| Crystal | Case | Functional | Remark | ΔE_ads relative to the clean surface (positive = weaker adsorption) [eV] |
|---|---|---|---|---|
| CH3CH2I adsorbed on Ir(111) precovered with 1.9 (EtCp) per nm² | 1.61 nm² cell | rev-vdW-DF2 | this method missed its lab check on clean surfaces; the clean surface's cell may differ in width | 0.24 |
| CH3CHOH* on F-precovered Ru(0001), 11.8 F nm⁻² | 1.02 nm² of surface per periodic cell | r2SCAN+rVV10//rev-vdW-DF2 | the same calculation in rev-vdW-DF2 missed its lab check on clean surfaces; includes a transfer of charge that depends on the cell, and is probably overstated; it binds differently on the clean surface | -0.48 |
| SiH3Cl adsorbed on F-precovered (17.7 nm⁻²) Si-terminated Mo3Si(110) | 1.35 nm² of surface per periodic cell | rev-vdW-DF2 | this method missed its lab check on clean surfaces; the surface itself rearranges; it binds differently on the clean surface | 1.31 |